Simulation summary

Within GGA-PBEsol, polar orthorhombic (Pca21) ZrO2 with La on 12.5% of the cation sites and Nb on 12.5% of the cation sites (stress-free, one quasi-random Zr24La4Nb4O64 cell) (remark: not checked against measurements; the polar phase is strongly distorted; uncertain, as one strain is very soft) is found to have a Hill-averaged bulk modulus of 120 GPa and a Hill average of the shear modulus, μ_H of 38 GPa. The reaction OH* + BuCCH → C6H9* + H2O (BuCCH = 1-hexyne) on amorphous Al2O3 with 7.2 OH per nm² (1.11 nm² cell) was studied in HSE06-D3(BJ)//r²SCAN+rVV10 (remark: not checked against measurements; one patch of a glass that a learned potential made; the slab has a lower form), where its reaction energy to the adsorbed products, relative to the separated reactants equals 0.00 eV, its reaction energy including product desorption, relative to the separated reactants equals 1.08 eV, its E(separated products) − E(separated reactants), with the surface annealed equals 0.77 eV and its desorption energy E_des of the gas-phase product equals 1.08 eV. the gas-phase oxidative addition CoCp(CO) + SiH2Cl2 → CoH(SiHCl2)Cp(CO) was studied in ωB97X-D3(BJ), where its Si···H separation in the product after cleavage of this bond equals 2.08 angstrom, its BO_Mayer(Si–H) of the broken bond in the product equals 0.19, its length of the new cobalt–silicon bond in the reaction product equals 2.17 angstrom, its Mayer bond order between the newly bonded Co and Si atoms in the product equals 0.83, its length of the new cobalt–hydrogen bond in the reaction product equals 1.47 angstrom and its Mayer bond order between the newly bonded Co and H atoms in the product equals 0.68. t-phase HfO2 (space group P42/nmc) with 3.12 cation% Sc and 3.12 cation% Nb (stress-free, one quasi-random Hf30ScNbO64 cell) was studied in HSE06 on r²SCAN+rVV10 geometries (remark: the same calculation in r2SCAN+rVV10 missed its lab check), where its energy above the polar orthorhombic phase (Pca2_1) equals 69.6 meV per formula unit.